Calculated properties

compound  symmetry  case  method  remark  result
beta-Ga₂O₃  C2/m  Au interstitial (Auᵢ), in the growth that favours it most, with chemical potentials relative to the elements of 0 eV for Au  r2SCAN with HSE06 band edges  a lower state may be missing; an unsure finite-size correction; not checked against measurements  charge-state +3 formation energy (EF at the VB maximum) -0.30 eV
Y in place of Hf at the head-to-tail 90° domain wall on (011) in polar orthorhombic (Pca21) HfO2  -  a twin that exchanges b and c, by the operation (a,c,b), charge -1, defect at (0.5, 0.5, 0) of the non-polar parent's cell, one defect per 74 Å² of wall  HSE06 on r2SCAN+rVV10 geometries  not checked against measurements; the periodic cell distorts the wall's potential step; uncorrected for its images' field, which can attract the wall  magnitude of the defect energy difference between the two domains 0.025 eV
amorphous Ta2O5 with 4.7 OH per nm²  -  reaction O-H* + MoO2Cl2 → O-MoO2Cl* + HCl, 1.27 nm² cell  ωB97M-V//r2SCAN+rVV10  r2SCAN+rVV10 missed its lab check on barriers; a higher saddle may lie on the way; a lower path may exist; a proton moves first, over the path's highest saddle; one patch of a glass that a learned potential made; the slab has a lower form  transition-state energy of a proton's move on adsorption (relative to the separated reactants) -0.88 eV
adsorbate-free Rh (111) facet  -  C atom (bonded to O, and to 3 Rh of the surface) of intact adsorbed CO, coverage 1.01 per nm²  RPBE ΔSCF on r2SCAN+rVV10 geometries  not checked against measurements  C 1s core-level shift (CLS) from C bound to O in gas-phase CO after conversion to the vacuum scale by adding the adsorbate-free surface's work function -5.95 eV
F-terminated amorphous HfO₂ (6.7 F nm⁻²)  -  reaction F* + SiMe3(NMe2) → NMe2* + SiMe3F (SiMe3(NMe2) = (dimethylamino)trimethylsilane), 1.19 nm² cell, gas at 10 Pa  transition-state theory on HSE06-D3(BJ)//r2SCAN+rVV10  r2SCAN+rVV10 missed its lab check on sticking probabilities; one patch of a glass that a learned potential made; the slab has a lower form  Arrhenius activation energy at 250 °C, relative to the adsorbed state 1.75 eV; base-10 logarithm of the unimolecular rate constant from the adsorbed state in s⁻¹ at 250 °C -4.0; common logarithm of the rate coefficient for the reverse process (per second) at 250 °C 5.3; decadic logarithm of the reaction probability per incident molecule at 250 °C -8.7
O vacancy (V_O) in an MIM stack of amorphous HfO₂ with TiN(001) electrodes, 5.2 more O atoms/nm²  -  2.1 Å from the electrode's outer plane at interface 1, at a site bonded to 1 Hf + 1 Ti, 8.6×10¹³ per cm²  PBEsol  one site in one model; not checked against measurements  E^f at EF of the metal electrode, vs. O₂ molecules 3.13 eV; energy change for transferring the O from this site into the electrode in place of an inner N, which shifts towards or into the interface (negative when favourable) 3.44 eV; energy cost of taking O from this site to the nearer interface (negative = energy gain) 1.62 eV
5-layer stack of WSe2 in AbA BcB CaC AbA BaB stacking  -  sites lettered from the bottom, anions in capitals  r2SCAN+rVV10  not checked against measurements  Eb per interface 22.05 meV/Å^2; ΔV (top vacuum − bottom vacuum) -145.7 mV; P_2D (out of plane, positive upward) -1.290 pC/m
bare α-Al2O3(0001)  -  Mg atom (bonded to 3 C, and to 3 O of the surface) of intact adsorbed MgCp2, coverage 0.73 per nm²  r2SCAN ΔSCF on r2SCAN+rVV10 geometries  not checked against measurements; partly dissociated, with a bond stretched by over 18%  core-level Mg 2p3/2 binding-energy shift (relative to Mg bonded to 10 C in gaseous MgCp2) -1.23 eV; initial-state part of the Mg 2p3/2 shift (relative to Mg bonded to 10 C in gaseous MgCp2) -0.23 eV; final-state (screening) part of the Mg 2p3/2 shift (relative to Mg bonded to 10 C in gaseous MgCp2) -1.00 eV
Si(100)-(2×1):H,OH (one OH and one H per dimer, every OH on the same side of the row) after substituting Cl for 0.8 OH per nm²  -  1.18 nm² cell  r2SCAN+rVV10  this method missed its lab check on level shifts  valence-band maximum (VBM) of the upper half-slab on the absolute vacuum scale -5.28 eV; lowest empty level of the top half of the slab, measured from vacuum -3.94 eV
amorphous In-Ga oxide (In:Ga = 3:1)  -  O atom (bonded to 3 In; to 3 In and 1 Ga without the defect; 3.85 Å from the defect) at interstitial H (charge -1; as H on metal; nearest metals In at 1.9 Å, In at 2.0 Å, In at 3.2 Å, In at 3.4 Å and In at 3.5 Å)  LAK on r2SCAN geometries  such values missed their lab check; a learned potential made the glass; usually not the lowest form at this charge; the sign means little, as η is near 1  NQCC C_Q for ¹⁷O 3.42 MHz
gaseous SeH(OEt)  -  name: ethoxohydridoselenium  binary-encounter-Bethe (BEB) theory on Hartree-Fock orbitals with an ωB97M-V threshold  not checked against measurements  total electron impact ionisation cross-section at 70 eV 11.0 Å²; total electron impact ionisation cross-section at 100 eV 10.7 Å²; total electron impact ionisation cross-section at 200 eV 8.48 Å²; total electron impact ionisation cross-section at 500 eV 4.97 Å²; total electron impact ionisation cross-section at 1000 eV 3.01 Å²
ferroelectric LiNbO3  R3c  Mg on Li's site  r2SCAN with HSE06 band edges  a further charge may be stable; this method missed its lab check  highest stable charge q 1 e; minimum stable charge q_min 0.00 e
non-crystalline Si₃N₄ with areal densities of 4.3 fluorine atoms/nm² and 4.3 NH groups/nm²  -  etch step (*N)SiF3 + HF(g) + HF(g) → *NH + HF(g) + SiF4(g) (HF breaking the last Si-N back bond, with a second HF as the proton's relay; once the site has reacted with 2 HF), at the Si that starts bonded to F at 1.57, F at 1.57, F at 1.58 and N at 1.68 Å, whose 1.68 Å bond breaks, 1.16 nm² cell  RPBE//r2SCAN+rVV10  r2SCAN+rVV10 missed its lab check on barriers; a higher saddle may lie on the way; its edge-sharing tetrahedra may be unusually reactive; one patch of a glass that a learned potential made; one site of one small amorphous model; the reference surface relaxed to a lower form; the surface is metastable, as it has a lower form  ETS (relative to separated reactants) 0.85 eV; backward barrier from the surface-bound products 1.56 eV
surface reaction SiH₄* + I* → SiH₃* + HI* on the Si-terminated Mo₃Si(110) surface  -  -  optB88-vdW//rev-vdW-DF2  the same calculation in rev-vdW-DF2 missed its lab check  activation energy relative to the separately adsorbed reactants 1.59 eV
bare Ru(0001)  -  reaction [C4H9S]* + HfCp(OMe)3 → OMe* + [C4H9S]Hf(C5H5)(OMe)2 (HfCp(OMe)3 = (cyclopentadienyl)trimethoxohafnium) at a full inhibitor layer of butanethiol (bound by BuSH → C4H9S* + ½ H2; 5.7 per nm²), less one molecule per cell,, 1.57 nm² cell, gas at 10 Pa  transition-state theory on rev-vdW-DF2//r2SCAN+rVV10  not checked against measurements; from a constrained structure, not a true saddle; the true top may be higher; with estimated vibrations  base-10 logarithm of the unimolecular rate constant from the adsorbed state in s⁻¹ at 250 °C -21.1
amorphous InGaZnO4 of low density (5.53 g/cm³)  -  Zn atom (bonded to 3 O and 1 H; to 5 O without the defect; 1.69 Å from the defect) at an O vacancy holding one H (charge -1; as H on metal; the missing O was bonded to 1 Ga and 3 Zn; nearest metals Zn at 2.0 Å, Ga at 2.2 Å, Zn at 2.5 Å, Zn at 2.5 Å and Zn at 2.7 Å)  r2SCAN  such values missed their lab check; a learned potential made the glass; it may ionize in a larger cell; metals trap two of the electrons, and in HSE06 such forms are almost never as stable as charge +1; the sign means little, as η is near 1  electric quadrupole interaction constant C_Q(⁶⁷Zn) 18.5 MHz; electric field gradient asymmetry parameter 0.95
the gas-phase dissociative ionization e⁻ + Hf(NMe2)2(OMe) → Hf(NMe2)(OMe) + NMe2⁺ + 2 e⁻  -  -  r2SCAN-D4//ωB97X-D3(BJ)  not checked against measurements; a ground state's spin is unsure; the ion is taken intact, though it has a lower isomer  minimum energy thermochemically required for the reaction at 0 K 12.59 eV
gas-phase ion-pair dissociation e⁻ + SiF₂(NH₂)₂ → SiF(NH₂)₂⁺ + F⁻ + e⁻  -  -  r2SCAN-D4//ωB97X-D3(BJ)  not checked against measurements  minimum energy thermochemically required for the reaction at 0 K 10.05 eV
AlN(0001) surface with three quarters of its outermost Al atoms capped by NH₂ and the remainder by NH₃  -  etch step *Al + *NH2 + HF(g) + NH3(g) → *Al-F + NH3(g) + NH3(g) (HF turning NH2 into NH3, with NH3 as the proton's relay), 1.00 nm² cell  rev-vdW-DF2//r2SCAN+rVV10  not checked against measurements; the polar slab has an unscreened field  activation energy from the adsorbed state 1.47 eV; ETS (relative to separated reactants) 0.40 eV; energy barrier for the reverse reaction, starting from an intermediate 0.36 eV
CCCHCO on Cu(111)  -  -  RPBE//rev-vdW-DF2  the same calculation in rev-vdW-DF2 missed its lab check  formation energy (gas-phase references: CH₄, H₂O, H₂) 9.09 eV
gas-phase dissociative ionization e⁻ + Ni(dmamp) → Ni⁺ + dmamp + 2 e⁻  -  dmamp: 1-dimethylamino-2-methyl-2-propoxo  PBE0-D3(BJ)//ωB97X-D3(BJ)  not checked against measurements; the double hybrid and the other functionals disagree  minimum energy thermochemically required for the reaction at 0 K 11.24 eV
CN on CsCl-type RuSi(110) with mixed Ru/Si termination  -  0.97 nm² cell  rev-vdW-DF2  lies above a mixture of thinner and denser layers in rev-vdW-DF2  Φ at 5.1 adsorbates per nm² 7.42 eV; average net Bader charge on each adsorbate at 5.1 nm^-2 -0.58 e
SiO₂(101) surface in the α-cristobalite phase with a silanol number of 4.9 OH/nm² (single silanols)  -  etch step (*O)3SiBr + HF(g) → (*O)2SiBrF + *OH (HF breaking the Si-O back bond), 1.63 nm² cell  r2SCAN+rVV10  this method missed its lab check on barriers  activation energy from the adsorbed state 1.58 eV; ETS (relative to separated reactants) 0.94 eV; reverse activation energy 0.34 eV; overall reaction barrier, taken as the greatest climb from any state to one after it 1.58 eV
LaCo₂B₂  I4/mmm  r2SCAN structure  r2SCAN + Boltzmann transport with a constant mean free path  this method missed its lab check  apparent carrier concentration from the magnitude of the mean Hall coefficient at 295 K 2.84 ×10²² cm⁻³; Hall mobility μH at 295 K per nanometer of mean free path 1.49 cm2/V·s